- ordered Rb2Zn0.5Hg0.5Cl4 in Pm, monoclinic, at the lattice parameters of Cs4ZnHgCl8: vdW-DF-cx CBM effective mass 0.84 m_e
- YScNb2O8 in P2: PBEsol computed lowest direct band-gap energy E_dir 3.537 eV
- MnNbO4 in P2/c, monoclinic: r2SCAN (remark: not the ground state; doubtful: the gap is so narrow that the bands may be crossed or inverted) computed VBM–CBM gap 0.1 eV
- MgBe2P2 in P-3m1, trigonal, [11-20] axis strained uniaxially by -2.4%: PBE E_strain 5.082 meV atom⁻¹, uniaxial stress (tension positive) -4.634 GPa